{"formula": "Sr2TiRuO6", "sg": "P4/mmm", "case": "+3.6% biaxial strain in the (100) plane, other dimensions held", "xc": "GGA-PBEsol", "N(E) within ~0.2 eV of EF [states/eV per atom]": 0.359, "spin polarization near EF [%]": 16.47, "max. atomic spin moment ms [μB]": 0.402}
{"formula": "SbBN₂", "sg": "P3m1, No. 156", "xc": "GGA-PBE", "N(E) within ~0.2 eV of EF [states/eV per atom]": 0.227, "Fermi velocity averaged over the Fermi surface [10⁵ m/s]": 4.628}
{"formula": "InAuSTe", "sg": "R3m, No. 160", "case": "P = 4.5 GPa", "xc": "GGA-PBE", "volume change [%]": -9.588}
{"formula": "Hf₂SSe₃", "sg": "P3m1, No. 156", "xc": "LDA", "average volume per atom [Å³ per atom]": 22.6}
{"formula": "AlMoTi₂C₂", "sg": "P6₃mc, No. 186", "xc": "r²SCAN", "lattice constant a [Å]": 3.043, "cell length c [Å]": 18.53, "density ρ [g/cm³]": 5.424, "mean NN distance [Å]": 2.217, "shortest bond length from C to its first coordination sphere [Å]": 2.074, "longest center-to-vertex distance in the C coordination polyhedron [Å]": 2.198}
{"formula": "AlB₃P₄", "sg": "Amm2, No. 38", "xc": "rVV10", "average volume per atom [Å³ per atom]": 18.6}
{"formula": "Sc₂CO", "sg": "P3m1, No. 156", "case": "keeping the Ga₂CO lattice", "xc": "SevenNet-0 (machine-learned potential)", "remark": "without LO-TO splitting", "highest optical phonon frequency at Γ [cm^-1]": 646}
{"formula": "Cr₂NbSi₆", "sg": "C222, No. 21", "case": "+1% biaxial strain parallel to (001)", "xc": "PET-MAD-S 1.6 (machine-learned potential)", "strain energy per atom [meV atom⁻¹]": 2.833, "direction-averaged in-plane stress σip (positive for tension) [GPa]": 3.533}
{"formula": "Sn₂CoAu", "sg": "Imm2, No. 44", "xc": "PET-OMat-S (machine-learned potential)", "average volume per atom [Å³ per atom]": 20.1}
{"formula": "Heusler GaMnCo₂", "xc": "MACE-MPA-0 (machine-learned potential)", "average volume per atom [Å³ per atom]": 11.8}
{"formula": "Fe2Pt", "sg": "R32", "xc": "GGA-PBEsol", "heat of formation [eV/atom]": -0.02}
{"formula": "TiVO₃", "sg": "Pm-3m, No. 221", "case": "P = 4 GPa", "xc": "PBEsol+SOC", "N(E) within ~0.2 eV of EF [states/eV per atom]": 0.756, "max. atomic spin moment ms [μB]": 2.620}